When Cl5 Cr1 K1 Mn1 (space group C2/c) is calculated with r2SCAN+U+rVV10, the Mn local moment is 4.31 Bohr magnetons and the Cr local moment is -3.43 Bohr magnetons. We ran r2SCAN on Li2 Na3 O6 Ru1 (space group C2/m) and found that its Ru local moment is 0.57 Bohr magnetons. We ran r2SCAN+rVV10 on K3Pu3SnSe8 (space group R-3m) and found that its Pu local moment is 4.74 Bohr magnetons and its Sn local moment is 0.03 Bohr magnetons. When Al1 C1 Ce3 (space group Pm-3m) is calculated with r2SCAN, the Ce local moment is 0.68 Bohr magnetons, the Al local moment is -0.12 Bohr magnetons and the C local moment is -0.11 Bohr magnetons. We ran r2SCAN+U on Cd1 Cl8 Li2 Pu1 (space group P2/m) and found that its Pu local moment is 3.86 Bohr magnetons. We ran r2SCAN on Co5 Si3 (space group P6₃/mcm) and found that its Si local moment is -0.03 Bohr magnetons. We ran r2SCAN on Ba3 Lu2 O7 (space group I4/mmm) and found that its Lu local moment is 0.16 Bohr magnetons. When Ca8Rh (space group Fm-3m) is calculated with r2SCAN, the Rh local moment is 0.05 Bohr magnetons. When Cl8 Ga2 Mn1 (space group Pc) is calculated with r2SCAN+U+rVV10, the Mn local moment is 4.49 Bohr magnetons. When Co2 In5 Sc4 (space group P2/m) is calculated with r2SCAN, the Co local moment is 1.28 Bohr magnetons. We ran r2SCAN on Gd1 O13 Pb4 Sb3 (space group R3m) and found that its Gd local moment is 6.84 Bohr magnetons. When Br1 I1 O1 U1 (space group Pc) is calculated with r2SCAN+rVV10, the U local moment is 1.58 Bohr magnetons and the O local moment is -0.06 Bohr magnetons. When trirutile-type Li2MoF6 (space group P42/mnm) is calculated with r2SCAN+U, the Mo local moment is 1.11 Bohr magnetons. When Cr3 Li4 Mn1 O16 P4 (space group Pm) is calculated with r2SCAN+U, the Mn local moment is 4.22 Bohr magnetons. We ran r2SCAN+rVV10 on CsPu2Cl8 (space group P4/mmm) and found that its Pu local moment is 4.41 Bohr magnetons and its Cl local moment is -0.04 Bohr magnetons. We ran r2SCAN+U+rVV10 on Br6 Mn1 Na1 Rb2 (space group Fm-3m) and found that its Mn local moment is 4.13 Bohr magnetons and its Br local moment is -0.05 Bohr magnetons. We ran r2SCAN+U on CuZnRuO4 (space group Imma) and found that its Ru local moment is 1.19 Bohr magnetons. When Fe4 Hf3 P4 (space group Immm) is calculated with r2SCAN, the Fe local moment is 2.14 Bohr magnetons. We ran r2SCAN on Li4LaCu3F12 (space group Im-3) and found that its Cu local moment is 0.55 Bohr magnetons and its F local moment is 0.03 Bohr magnetons. When CsNa4Hg3F12 (space group Im-3) is calculated with r2SCAN, the Hg local moment is 0.11 Bohr magnetons and the F local moment is 0.06 Bohr magnetons. When Ni1 Pt1 Sr6 (space group P-31c) is calculated with r2SCAN, the Ni local moment is 0.10 Bohr magnetons. We ran r2SCAN on N1 Pd2 Sr6 (space group P2₁/c) and found that its N local moment is 0.03 Bohr magnetons. When Ag1 Li3 Pu2 S6 (space group C2/m) is calculated with r2SCAN, the Ag local moment is -0.05 Bohr magnetons and the Pu local moment is 4.05 Bohr magnetons. When Rb3NpO4 (space group P2/c) is calculated with r2SCAN+U, the Np local moment is 1.81 Bohr magnetons. When Ce1 F6 Fe1 (space group Fm-3m) is calculated with r2SCAN+U, the Ce local moment is 0.96 Bohr magnetons, the Fe local moment is 4.12 Bohr magnetons and the F local moment is 0.08 Bohr magnetons. We ran r2SCAN on Fe3 Ni1 Pt4 (space group Pmma) and found that its Ni local moment is 0.92 Bohr magnetons. When CaEu2MoO6 (space group P21/c) is calculated with r2SCAN, the Eu local moment is 6.46 Bohr magnetons and the Mo local moment is 0.38 Bohr magnetons. We ran r2SCAN+rVV10 on Cr1 In2 Te4 (space group P-3m1) and found that its Cr local moment is 3.73 Bohr magnetons. When Ti6In2C (space group Fm-3m) is calculated with r2SCAN, the Ti local moment is 0.52 Bohr magnetons, the In local moment is -0.04 Bohr magnetons and the C local moment is -0.07 Bohr magnetons. We ran r2SCAN+rVV10 on K3La2CeTe6 (space group C2/m) and found that its Ce local moment is 1.04 Bohr magnetons. We ran r2SCAN+U on RbNi3(CO3)4 (space group R32) and found that its Ni local moment is 1.67 Bohr magnetons. We ran r2SCAN on Ba2 Ir1 O6 (space group Fm-3m) and found that its Ir local moment is 0.30 Bohr magnetons and its O local moment is 0.05 Bohr magnetons.